* amorphous In-Ga oxide (In:Ga = 1:5), In atom (with a share of the trapped electrons; neighbours O at 2.09, 2.11, 2.25 and 2.33 Å; nearest metal Ga at 2.63 Å; 2.56 Å from the defect) at interstitial H (charge -1; as a hydroxyl; nearest metals Ga at 2.4 Å, In at 2.6 Å, Ga at 2.6 Å, Ga at 2.9 Å and In at 3.2 Å): HSE06 ΔSCF on r²SCAN geometries (remark: not checked against measurements; a learned potential made the glass; metals trap two of the electrons, and in HSE06 such forms are almost never as stable as charge +1; includes a lasting rearrangement of the glass; without the cell's charged background, about 0.2 eV higher per unit of positive charge) In 3d binding energy relative to the average for indium in the defect-free film -0.46 eV
* amorphous In-Ga-Zn-O (In:Ga:Zn = 2:3:1), In atom (neighbours O at 2.01, 2.15, 2.16, 2.19, 2.35 and 2.37 Å; nearest metal In at 3.01 Å), pristine, quenched model 6: HSE06 ΔSCF on r²SCAN geometries (remark: not checked against measurements; a learned potential made the glass) In 3d binding energy relative to the average for indium in the defect-free film 0.03 eV
* amorphous In-Ga-Zn-O (In:Ga:Zn = 4:1:1), In atom (with a share of the trapped electrons; neighbours O at 2.10, 2.18, 2.21 and 2.39 Å; nearest metal In at 2.92 Å; 1.88 Å from the defect) at an O vacancy (charge 0; the missing O was bonded to 4 In; nearest metals In at 1.9 Å, In at 2.2 Å, In at 2.3 Å, In at 2.7 Å and In at 3.9 Å): LAK ΔSCF on r²SCAN geometries (remark: not checked against measurements; a learned potential made the glass) In 3d binding energy relative to the average for indium in the defect-free film -0.22 eV
* amorphous oxide of In and Zn in the atomic ratio 2:1, In atom (with a share of the trapped electrons; neighbours O at 2.12, 2.19, 2.19, 2.32 and 2.34 Å; nearest metal In at 2.87 Å; 2.07 Å from the defect) at an O vacancy holding one H (charge -1; as H on metal; the missing O was bonded to 3 In; nearest metals In at 1.8 Å, In at 2.1 Å, In at 2.7 Å, In at 3.5 Å and In at 3.6 Å): LAK ΔSCF on r²SCAN geometries (remark: not checked against measurements; a learned potential made the glass; it may ionize in a larger cell; metals trap two of the electrons, and in HSE06 such forms are almost never as stable as charge +1; without the cell's charged background, about 0.2 eV higher per unit of positive charge) In 3d binding energy relative to the average for indium in the defect-free film -0.78 eV
* amorphous In-Ga-Zn-O (In:Ga:Zn = 5:1:6), In atom (with a share of the trapped electrons; neighbours O at 2.13, 2.13 and 2.22 Å; nearest metal Ga at 2.95 Å; 1.57 Å from the defect) at an O vacancy (charge 0; the missing O was bonded to 2 In and 1 Ga; nearest metals In at 1.6 Å, Ga at 1.7 Å, In at 2.4 Å, Zn at 3.3 Å and In at 3.6 Å): r²SCAN ΔSCF (remark: not checked against measurements; a learned potential made the glass; it may ionize in a larger cell) In 3d binding energy relative to the average for indium in the defect-free film -0.50 eV
* amorphous SiO2 on an amorphous InGaZnO4 substrate (structural model 2), In atom (bonded to 5 O at 2.03 to 2.20 Å; 4.3 Å from the defect's centre; 1.4 Å into the amorphous InGaZnO4 from the interface) at an O vacancy with added H (charge +3; 0.3 Å into the amorphous InGaZnO4 from the interface) in a stack: r²SCAN ΔSCF on HSE06 geometries (remark: atoms' shifts narrowly missed their lab check; one small model of the interface; includes a wider rearrangement of the stack; atoms move off their sites; the passivant doesn't stay bonded at the defect) In 3d BE shift (reference: mean peak position inside the amorphous InGaZnO4, defect absent) 1.02 eV
* amorphous oxide of In and Ga in the atomic ratio 3:1, In atom (with a share of the trapped electrons; neighbours O at 2.11, 2.17 and 2.19 Å; nearest metal In at 2.80 Å; 3.25 Å from the defect) at interstitial H (charge -1; as a hydroxyl; nearest metals In at 2.6 Å, In at 2.6 Å, In at 3.0 Å, In at 3.0 Å and Ga at 3.2 Å): LAK ΔSCF on r²SCAN geometries (remark: not checked against measurements; a learned potential made the glass; it may ionize in a larger cell; metals trap two of the electrons, and in HSE06 such forms are almost never as stable as charge +1; includes a lasting rearrangement of the glass; without the cell's charged background, about 0.2 eV higher per unit of positive charge) In 3d binding energy relative to the average for indium in the defect-free film -0.50 eV
* β-Ga2O3, Si_{Ga}-In_{Ga} associate, charge +1, on the Ga site with 6 O at 1.94 to 2.07 Å and the Ga site with 4 O at 1.84 to 1.87 Å, atom: In with 6 O at 2.08 to 2.19 Å, part of the defect: r²SCAN ΔSCF (remark: such values missed their lab check, which had only other elements) In 3d BE shift referenced to the indium-on-gallium defect with charge 0 0.50 eV, initial-state contribution to the In 3d core-level shift relative to substitutional In on the Ga site in charge state 0 0.49 eV, In 3d XPS shift due to final-state effects (referenced to indium substituting for gallium in the 0 charge state) 0.01 eV
* amorphous In-Zn oxide (In:Zn = 5:1), In atom (neighbours O at 2.07, 2.13, 2.18 and 2.19 Å; H at 1.85 Å; nearest metal In at 3.15 Å; 1.85 Å from the defect) at an O vacancy holding two H (charge 0; as two H on metals; the missing O was bonded to 3 In; nearest metals In at 2.0 Å, In at 2.1 Å, In at 2.2 Å, In at 3.3 Å and Zn at 3.3 Å): r²SCAN ΔSCF (remark: not checked against measurements; a learned potential made the glass) In 3d binding energy relative to the average for indium in the defect-free film 0.42 eV
* ZnSe, In_{Zn}-Al_{Zn} associate, charge 0, atom: In with 4 Se at 2.67 to 3.35 Å, 1 Al at 2.76 Å and 2 Zn at 3.23 Å, part of the defect: PBEsol ΔSCF on r²SCAN geometries (remark: such values missed their lab check, which had only other elements) In 3d BE shift referenced to the indium-on-zinc defect with charge +1 -1.43 eV
* amorphous InGaZnO4, metal atom (of those within 4 Å) whose 1s level changes most at an O vacancy (charge +2): HSE06 ΔSCF on r²SCAN geometries (remark: not checked against measurements; a learned potential made the glass; without the cell's charged background, about 0.2 eV higher per unit of positive charge; some sites include a lasting rearrangement of the glass) In 3d core-level shift (CLS) averaged over the 9 sites with 4 O as bonded neighbours and referenced to the mean In binding energy in the defect-free film 0.59 eV, In 3d core-level shift (CLS) averaged over the 15 sites with 5 O as bonded neighbours and referenced to the mean In binding energy in the defect-free film 0.38 eV, Zn 2p ⟨ΔEb⟩ over 36 Zn sites (zero at the mean Zn binding energy of the film without defects) 0.55 eV, lowest Zn 2p binding energy shift among 36 Zn sites with respect to the Zn average in the defect-free film -0.75 eV, Zn 2p BE shift vs. the defect-free film's Zn mean (highest of 36 sites occupied by Zn) 1.28 eV, Zn 2p core-level shift (CLS) averaged over the 13 sites with 3 O as bonded neighbours and referenced to the mean Zn binding energy in the defect-free film 0.83 eV
* amorphous oxide of In and Ga in the atomic ratio 2:1, In atom (with a share of the trapped electrons; neighbours O at 2.09, 2.14, 2.22 and 2.40 Å; nearest metal In at 2.76 Å; 2.55 Å from the defect) at interstitial H (charge -1; as a hydroxyl; nearest metals Ga at 2.5 Å, In at 2.5 Å, In at 2.9 Å, In at 2.9 Å and Ga at 2.9 Å): r²SCAN ΔSCF (remark: not checked against measurements; a learned potential made the glass; metals trap two of the electrons, and in HSE06 such forms are almost never as stable as charge +1; includes a lasting rearrangement of the glass; without the cell's charged background, about 0.2 eV higher per unit of positive charge) In 3d binding energy relative to the average for indium in the defect-free film -0.10 eV